formula & symmetry & case & functional & N(E) within ~0.4 eV of EF [states/eV per atom] \\
\hline
Al2Ti & I41/amd & - & optB88-vdW & 0.455 \\
AsGeLa4S2 & P2/m & - & HSE06 hybrid DFT & 0.224 \\
Ni3Cu5In4 & P-3m1 & - & r2SCAN+rVV10 & 0.401 \\
ordered Sn0.0625Ge0.9375 & P-42m & In at the Ge position (In_{Ge}) (site 1 of 6), 3.33% In & HSE06 hybrid DFT & 0.089 \\
CGeRu2Y & Cmcm & neutral Ru-on-Ge antisite (Ru_{Ge}), 30-atom cell & HSE06 hybrid DFT & 0.360 \\
SScZr & P4/nmm & Mo at the Sc position (Mo_{Sc}), 1 in 8 & HISS & 0.464 \\
Co3Si & P63/mmc & In at the Co position (In_{Co}), 1 in 18 & r2SCAN+rVV10 & 1.063 \\
CaMg5Cu2 & Immm & - & HSE06 hybrid DFT & 0.407 \\